Simulation summary

SrPtSb (P-6m2, no. 187) / DFT-r2SCAN / calculated band gap 0.0 eV
Nb6RhAu (Pm-3, no. 200) / SevenNet-l3i5 (machine-learned potential) / shear modulus (Hill average) 44.57 GPa / Young's modulus (Hill average) 124.4 GPa / elastic constant C11 292.0 GPa / elastic constant C12 152.7 GPa / elastic constant C44 32.79 GPa / Poisson's ratio (Hill average) 0.396
LaPt2GaGe (I4mm, no. 107) / DFT-r2SCAN / density 11.36 g/cm³ / mean distance to the nearest neighbour 2.688 Å / lattice constant a 4.385 Å / lattice constant c 10.21 Å / mean distance from the Pt site to its 4 nearest neighbours 2.525 Å
SrAgSb (P6_3/mmc, no. 194) / DFT-r2SCAN / formation energy -0.9 eV/atom
K2HgSiSe4 (I-42m, no. 121), +1.2% uniaxial strain along [001] / DFT (LDA) / energy relative to the unstrained cell 0.676 meV/atom / uniaxial stress, positive in tension 0.878 GPa
ordered Si0.5Sn0.5 (Pmma, no. 51), at 2 GPa / DFT-r2SCAN / lattice constant a 4.139 Å / lattice constant b 4.216 Å / lattice constant c 5.998 Å / density 4.658 g/cm³ / mean distance to the nearest neighbour 2.495 Å / shortest distance from Si to its first shell of neighbours 2.415 Å
Cs2VI3F (Immm), +2% uniaxial strain along [010] / DFT-r2SCAN / largest spin moment on one atom 2.454 μB / energy relative to the unstrained cell 1.667 meV/atom / uniaxial stress, positive in tension 0.702 GPa
SrAu2GeS2Se2 (C2) / DFT-PBEsol / formation energy -0.7 eV/atom
Sn3Ge8Si (P3m1, no. 156), +2.25% shear strain between [11-20] and [0001] / GFN1-xTB (tight binding) / lowest optical phonon at the zone centre (negative if imaginary) 24.29 cm⁻¹
Ba2ZnO2Br2 (C2/m, no. 12) / HSE06+BSE / binding energy of the lowest direct exciton 0.695 eV / refractive index at 589 nm with excitons 2.059
RbVF3 (Pm-3m) / DFT-PBEsol / formation energy -2.6 eV/atom
CaRhCoP2 (I-4m2, no. 119) / PBEsol+SOC / density of states within about 0.2 eV of the Fermi level 0.606 states/eV per atom / largest spin moment on one atom 0.676 μB / largest orbital moment on one atom, in size 0.045 μB